Calculated properties

Task: estimate the v2-sregTM result for a (010) film of CaO3 (about 9 Å thick).
Answer: ionisation energy 5.07 eV

Q: What does HSE06 give for Zr12In3Ga in P4/mmm?
A: The D(E) averaged from about 0.4 eV below to about 0.4 eV above E_F is 0.703 states/eV per atom.